Calculated properties

Bi6MnTe10 (R-3m), at 300 K
functional: r2SCAN+rVV10
cubic anharmonicity of the forces at classical thermal amplitudes as a percentage of the harmonic term: 22
percentage contribution of four-phonon processes to the scattering of heat-carrying phonons: 8
wave-like tunneling share of κ$_L$ in percent: 17

Cu2ZnGeSe2S2 (Fmm2), electrons
functional: r2SCAN + SOC
remark: The undoped crystal's own electrons and holes change the coefficient by 10 μV/K or more up to 10¹⁸ per cm³ at 600 K and up to 10¹⁹ at 900 K, and the second set's often at heavier doping and lower temperature too. Those values hang on the gap, and on giving electrons and holes the same relaxation time. r2SCAN usually makes a gap too narrow. HSE06 gives these bands a gap of 1.13 eV
thermoelectric power at 600 K and a carrier density of 1e+18 cm⁻³: -334 uV/K
thermoelectric power at 600 K and a carrier density of 1e+19 cm⁻³: -224 uV/K
thermoelectric power at 600 K and a carrier density of 1e+20 cm⁻³: -119 uV/K

SrCa8As6 (R-3)
functional: r2SCAN+rVV10
vibrational free energy at 50 K: 27 meV per atom
vibrational free energy at 100 K: 23 meV per atom
vibrational free energy at 200 K: 2 meV per atom
vibrational free energy at 298 K: -30 meV per atom
vibrational free energy at 600 K: -172 meV per atom
vibrational free energy at 1000 K: -420 meV per atom

orthorhombic BaCaSi (Pnma)
functional: r²SCAN
static dielectric constant ε$_0$: 30.0

tetragonal Ag$_2$BeGeSe$_4$ (I$\bar{4}$), at 300 K
functional: r²SCAN
lattice thermal conductivity (k$_L$): 0.80 W m-1 K-1
phonon thermal conductivity of the isotopically pure crystal: 0.81 W m-1 K-1
lattice thermal conductivity at a grain size of 100 nm: 0.65 W m-1 K-1
thermal diffusivity due to phonons: 0.48 mm²/s
isochoric heat capacity per unit volume: 1.66 MJ/(m³ K)
heat-capacity-weighted mean anharmonic linewidth relative to frequency (%): 4.7

trigonal SrGeSeO$_6$ (P312)
functional: r²SCAN
square root of the c-axis mean-square displacement (MSD) of Sr at 298 K: 0.070 Å
u$_{rms}$ of Sr perpendicular to c at 298 K: 0.089 Å
square root of the c-axis mean-square displacement (MSD) of Ge at 298 K: 0.076 Å
u$_{rms}$ of Ge perpendicular to c at 298 K: 0.058 Å
square root of the c-axis mean-square displacement (MSD) of Se at 298 K: 0.069 Å
u$_{rms}$ of Se perpendicular to c at 298 K: 0.055 Å

NiAs-type rhodium monotelluride
functional: PBEsol + SOC
T$_c$ (μ* = 0.10): 3.6 K
T$_c$ (μ* = 0.16): 1.7 K

CuAu-ordered Ga$_2$AsP
functional: r²SCAN
remark: signs depend on the cell's orientation
51 component of the linear electro-optic tensor r: -1.76 pm/V
13 component of the linear electro-optic tensor r: -1.75 pm/V

Te2O3F2 (P-1)
functional: r2SCAN+rVV10
vibrational free energy at 50 K: 58 meV per atom
vibrational free energy at 100 K: 56 meV per atom
vibrational free energy at 200 K: 44 meV per atom
vibrational free energy at 298 K: 23 meV per atom
vibrational free energy at 600 K: -77 meV per atom
vibrational free energy at 1000 K: -266 meV per atom

LaY3Sc4O12 (Pm)
functional: r²SCAN
static dielectric constant ε$_0$: 27.3

monoclinic Li$_2$ZnGeO$_4$ (lithium zinc orthogermanate) (Pc), at 300 K
functional: r²SCAN
lattice thermal conductivity (k$_L$): 14 W m-1 K-1
phonon thermal conductivity of the isotopically pure crystal: 14 W m-1 K-1
lattice thermal conductivity at a grain size of 100 nm: 6.7 W m-1 K-1
thermal diffusivity due to phonons: 4.9 mm²/s
isochoric heat capacity per unit volume: 2.79 MJ/(m³ K)
heat-capacity-weighted mean anharmonic linewidth relative to frequency (%): 1.1

monoclinic Th(AsO$_4$)F (C2/m)
functional: r²SCAN
vibrational free energy at 50 K: 65 meV per atom
vibrational free energy at 100 K: 63 meV per atom
vibrational free energy at 200 K: 51 meV per atom
vibrational free energy at 298 K: 31 meV per atom
vibrational free energy at 600 K: -65 meV per atom
vibrational free energy at 1000 K: -248 meV per atom

orthorhombic BiCdSe$_2$Br (Pnma)
functional: r2SCAN+rVV10
phonon cut-off frequency ν$_{max}$: 209 cm⁻¹
frequency of the highest longitudinal optical (LO) mode at the Γ point: 209 cm⁻¹
average phonon frequency: 107 cm⁻¹
Debye temperature from the first moment of the phonon density of states: 205 K
width of the widest forbidden frequency range between phonon bands: 0 cm⁻¹
ZPE: 19.8 meV per atom

rhombohedral BaMg(SO$_4$)$_2$ (R$\bar{3}$), n-type conduction
functional: r2SCAN + SOC
thermoelectric power at 600 K and a carrier density of 1e+18 cm⁻³: -498 uV/K
thermoelectric power at 600 K and a carrier density of 1e+19 cm⁻³: -303 uV/K
thermoelectric power at 600 K and a carrier density of 1e+20 cm⁻³: -134 uV/K
thermoelectric power at 600 K and a carrier density of 1e+21 cm⁻³: -81 uV/K

tetragonal Ca$_4$BiAsO (I4mm)
functional: r²SCAN
remark: signs depend on the cell's orientation
piezoelectric polarisation per unit strain, e$_{15}$: -0.02 C/m2
piezoelectric polarisation per unit strain, e$_{31}$: -0.03 C/m2
piezoelectric polarisation per unit strain, e$_{33}$: 0.69 C/m2

Ca2CuO2F2 (I4/mmm), at 300 K
functional: r²SCAN
50% thermal conductivity accumulation frequency at 100 nm grain size: 148 cm⁻¹
90% thermal conductivity accumulation frequency at 100 nm grain size: 302 cm⁻¹